First-principles data

## isolated Mg atom on pristine Pnma-NiSi(010) (b < a, c)
transition-state theory on rev-vdW-DF2 with r2SCAN+rVV10's prefactor results
remark: the same calculation in r2SCAN+rVV10 missed its lab check on barriers; probably depends on the cell's size; the thin slab distorts; the surface is metastable, as it has a lower form
rate per path of hopping in the second easiest direction (25 °C): 0.0086 s⁻¹
rate per path of hopping in the second easiest direction (100 °C): 8.4 s⁻¹
rate per path of hopping in the second easiest direction (250 °C): 21000 s⁻¹
rate per path of hopping in the second easiest direction (400 °C): 1.7e+06 s⁻¹

## Ta (Im-3m, #229), rhodium impurity atoms dissolved
r2SCAN results
remark: this method missed its lab check
equilibrium activation energy of diffusion as an interstitial, from its most stable site: 4.10 eV

## rutile TiO2, clean (110) surface, ordered monolayer of the phosphonic acid C11H23O3P (R-PO(OH)2 → RPO3H* + H*, R = undec-10-enyl, H* on a surface anion), 5.23 molecules per nm², 2 per cell
BEEF-vdW on rev-vdW-DF2 geometries results
remark: this kind of calculation missed its lab check; sensitive to the slab's thickness; such changes were mostly too negative; not every molecule is bonded to the surface; protons moved, so the layer isn't quite the equation's product
change in work function on coating (the step in the vacuum level, with no band bending): -1.10 eV

## 4H-SiC, phosphorus–carbon defect pair (PSi–CSi), 4H polytype, charge 0, spin 1/2, on the quasi-cubic site of Si and the quasi-cubic site of Si, about C1 symmetry, nucleus: Si with 4 C at 1.88 to 1.90 Å, 2.68 Å from the atom with the most spin
PBEsol on HSE06 geometries results
remark: this charge is never the stable one; the isotropic part lacks core polarization
isotropic ²⁹Si hyperfine coupling a: -31.0 MHz
axial ²⁹Si hyperfine coupling b (A∥ = a + 2b): -2.07 MHz

## uncovered (111) face of platinum, surface Pt atom (bonded to 9 Pt, and to Al of the adsorbate; level with the adsorbate-free surface's top heavy atom; one of 3 alike) beside reacted AlEt3 (split into C2H5Al (on Pt) and 2 × C2H5 (on Pt)), coverage 0.94 per nm²
RPBE ΔSCF on r2SCAN+rVV10 geometries results
remark: its lab check passed, but had no case like this; other products may be lower
core-level Pt 4f7/2 binding energy (from the Fermi level, calibrated to one measured line): 71.07 eV
core-level Pt 4f7/2 binding-energy shift (relative to the substrate's own line): 0.01 eV

## oxidative addition Mo(C6H6)(CO)2(g) + SiH2Cl2(g) → Mo(SiH2Cl)(C6H6)Cl(CO)2(g)
ωB97M-V//ωB97X-D3(BJ) results
remark: this method missed its lab check on transition metals' reaction enthalpies; the path may end in a higher isomer of the product
reaction enthalpy at 298 K: -112.3 kJ/mol
Gibbs energy of reaction at 100 °C and 1 bar: -45.8 kJ/mol
Gibbs energy of reaction at 200 °C and 1 bar: -27.5 kJ/mol
Gibbs energy of reaction at 300 °C and 1 bar: -9.4 kJ/mol
Gibbs energy of reaction at 400 °C and 1 bar: 8.6 kJ/mol

## *HCOOH → *COOH + *H on CO*-precovered Mo(110), 7.1 CO* nm⁻², 1.12 nm² cell
harmonic transition-state theory on optB88-vdW//rev-vdW-DF2 results
remark: the same calculation in rev-vdW-DF2 missed its lab check on clean surfaces' barriers; the barrier may be too high, as the path starts above the reactants' lowest state; any barrier to entering the layer is left out
log10 of the reaction probability per collision from the gas (300 °C, if the layer doesn't block it): 0.0

## fluorinated α-Al2O3(1-102) with 8.2 terminal F and 8.2 μ-F per square nanometre, surface F atom (bonded to 2 Al; 1.4 Å below the adsorbate-free surface's top heavy atom) beside reacted HfCl4 (split into Cl3Hf (on F) and Cl (on Al)), coverage 0.82 per nm²
PBEsol ΔSCF on r2SCAN+rVV10 geometries results
remark: its lab check passed, but had no case like this; the surface is metastable, as it has a lower form; other products may be lower
core-level F 1s binding energy (from the vacuum level of the adsorbate-free surface, calibrated to one measured line): 695.03 eV

## amorphous 10:1:1 indium-gallium-zinc oxide, O atom (bonded to 3 In and 1 Ga; 3.01 Å from the defect) at interstitial H (charge -1; as a hydroxyl; nearest metals Ga at 2.4 Å, In at 2.6 Å, In at 2.7 Å, In at 2.7 Å and In at 3.2 Å)
HSE06 on r2SCAN geometries results
remark: such values missed their lab check; a learned potential made the glass; metals trap two of the electrons, and in HSE06 such forms are almost never as stable as charge +1; includes a lasting rearrangement of the glass
quadrupole coupling C_Q of ¹⁷O: -4.13 MHz

## Mo3Al (Pm-3n, #223), palladium diffusion via vacancies, on Mo's site, paired with a vacancy of Mo
RPBE on r2SCAN geometries results
remark: the same calculation in r2SCAN missed its lab check; an upper bound
activation energy of diffusion at a fixed vacancy concentration: 2.25 eV

## reduced-density amorphous InGaZnO4 (ρ = 5.53 g cm⁻³), O atom (bonded to 1 In and 3 Zn; 3.91 Å from the defect) at an O vacancy holding one H (charge -1; as H on metal; the missing O was bonded to 1 Ga and 2 Zn; nearest metals Zn at 1.2 Å, Zn at 1.8 Å, Ga at 1.9 Å, Zn at 3.3 Å and Ga at 3.8 Å)
r2SCAN results
remark: not checked against measurements; a learned potential made the glass; it may ionize in a larger cell; metals trap two of the electrons, and in HSE06 such forms are almost never as stable as charge +1; without the cell's charged background, about 0.2 eV higher per unit of positive charge; with the core hole its sign may differ
initial-state O 1s binding-energy shift (relative to its element's mean in the defect-free film): -0.14 eV
initial-state O 1s binding-energy shift (relative to the same atom without the defect): -0.14 eV

## Ge, vacancy–carbon defect pair (VGe–CGe), at the measured lattice, charge -3, spin 1/2, about Cs symmetry, nucleus: Ge with 4 Ge at 2.44 to 2.48 Å, 3.55 Å from the atom with the most spin
HSE06 results
net spin on the atom (in its Voronoi cell): 0.040 electrons
net s spin on the atom (in its PAW sphere): 0.004 electrons
net p spin on the atom (in its PAW sphere): 0.023 electrons

## a single Fe adatom on bare tetragonal W2N(001), of the β-Mo2N type, including any reaction with the surface
RPBE results
remark: the same calculation in r2SCAN+rVV10 missed its lab check; it reacts with the surface, and a lower structure may well be missing; the surface is metastable, as it has a lower form
binding energy against the free atom (positive if bound): 4.32 eV

## hexagonal La2O3 (P-3m1), Hf on La's site next to N on O's site, charge -2, at a 4-fold site of O, C1 but nearly Cs symmetry, local vibrational mode: the 2nd highest of 2, mainly a stretch of Hf-N
HSE06 at r2SCAN's lattice results
remark: its lab check passed, but had no case like this; may lie within the host's longitudinal optical band
harmonic wavenumber: 576 cm-1

## unfunctionalized NiAl(110), ordered monolayer of the sulfonic acid C18H38O3S (R-SO3H → RSO3* + ½ H2, R = octadecyl), 3.46 molecules per nm², 2 per cell
optB88-vdW on rev-vdW-DF2 geometries results
remark: not checked against measurements; noisy by about 0.05 eV
work function of the uncoated surface: 4.89 eV

## m-HfO2(-111) surface without adsorbates, band of the antisymmetric Hf-O stretch of O bonded to three Hf (mixed with the antisymmetric Hf-O stretch of O bonded to two Hf; skeletal bend at Hf bonded to seven O; one mode per cell) at the reacting site after the step HfCl3* → HfCl2* + Cl* (earlier: HfCl4 dissociates at its bond to Cl), 1.3 nm² cell
r2SCAN+rVV10 results
remark: such values missed their lab check in r2SCAN+rVV10; the product may have lower forms; less sure, as it couples to atoms that were held
harmonic wavenumber: 640 cm-1

## added boron atom in amorphous TiN, mean over cells, no tunneling
RPBE + harmonic transition-state theory on rescaled r2SCAN geometries and vibrations results
remark: not checked against measurements; the glass itself settled at a site, which makes this unsure; a most stable site has a host atom moved to another place, and a lower one may have been missed; an unconverged hop may be higher; for H in metallic glasses such barriers are mostly above the measured ones; a learned potential made the glass; may be off by several orders of magnitude
log10 of the diffusivity in m²/s (25 °C): -46.0
log10 of the diffusivity in m²/s (100 °C): -38.1
log10 of the diffusivity in m²/s (400 °C): -24.2

## the reaction CH3CH2OH* → CH3CH2O* + H* on Ru(0001) precovered with 1.9 chd per nm², 1.59 nm² cell, chd: 1,3-cyclohexadiene
r2SCAN+rVV10//rev-vdW-DF2 results
remark: the same calculation in rev-vdW-DF2 missed its lab check on clean surfaces' barriers; the clean surface's cell may differ in width
energy of the transition state less that on the clean surface, both relative to the gas: 0.16 eV

## the reaction Co(tmeda)Cl2* → Co(tmeda)Cl* + Cl* on Co/Si-terminated CoSi2(110), tmeda: tetramethylethylenediamine
harmonic transition-state theory on RPBE//rev-vdW-DF2 results
log10 of the forward rate constant in s⁻¹ (200 °C): 12.8
log10 of the forward rate constant in s⁻¹ (300 °C): 12.9
log10 of the forward rate constant in s⁻¹ (400 °C): 12.9
log10 of the backward rate constant in s⁻¹ (300 °C, per site at unit coverages): 5.5
log10 of the reaction probability per collision from the gas (300 °C): -7.3

## HfZrO4 (Pc, #7), silver atom occupying a hafnium lattice site (AgHf), polar orthorhombic phase, Hf and Zr in alternate (001) planes, charge +1, spin 1, about C1 symmetry, nucleus: Ag with 5 O at 1.98 to 2.52 Å, part of the defect, 2.52 Å from the atom with the most spin
PBEsol on HSE06 geometries results
remark: a lower, rearranged state exists
net spin on the atom (in its Voronoi cell): 0.119 electrons

## amorphous-phase LaAlO3, one N2 molecule, at one cell's bottleneck, centred 1.44 Å from the nearest atom of the undisturbed glass, closest contact N to O 2.56 Å
transition-state theory on r2SCAN+rVV10 results
remark: not checked against measurements; a learned potential made the glass; bonds of the glass change; what the saddle joins is unconfirmed; the barrier is only a lower bound for its path; a lower path may be missing; the top is approximate, as no saddle converged; uncertain by an order of magnitude or more; a real film may be far more permeable
log10 of the permeability in mol/(m s Pa) (that cell's, dilute gas, 25 °C): -63.1
log10 of the permeability in mol/(m s Pa) (that cell's, dilute gas, 200 °C): -45.4
log10 of the permeability in mol/(m s Pa) (that cell's, dilute gas, 400 °C): -36.4

## amorphous In-Ga oxide (In:Ga = 1:2), O atom (bonded to 3 Ga at 1.86 to 1.97 Å), defect-free, quenched sample 6
HSE06 on r2SCAN geometries results
remark: such values missed their lab check; a learned potential made the glass
quadrupole coupling C_Q of ¹⁷O: 5.65 MHz

## amorphous Ga-Zn oxide (Ga:Zn = 1:2), O atom (bonded to 3 Ga; 3.14 Å from the defect) at an O vacancy holding one H (charge -1; as H on metal; the missing O was bonded to 2 Ga and 1 Zn; nearest metals Zn at 1.8 Å, Ga at 1.9 Å, Ga at 2.1 Å, Zn at 2.7 Å and Ga at 3.4 Å)
LAK on r2SCAN geometries results
remark: such values missed their lab check; a learned potential made the glass; metals trap two of the electrons, and in HSE06 such forms are almost never as stable as charge +1
quadrupole coupling C_Q of ¹⁷O: 5.15 MHz

## gaseous AlCl2(NCO), name: dichloro(isocyanato)aluminium
G0W0@ωB97X-D3(BJ)//ωB97X-D3(BJ) results
remark: not checked against measurements
binding energy of occupied level 8 (counted from the highest, with levels of like energy grouped): 17.5 eV
binding energy of occupied level 9 (counted from the highest, with levels of like energy grouped): 19.1 eV
binding energy of occupied level 10 (counted from the highest, with levels of like energy grouped): 25.6 eV
binding energy of occupied level 11 (counted from the highest, with levels of like energy grouped): 29.2 eV
binding energy of occupied level 12 (counted from the highest, with levels of like energy grouped): 34.3 eV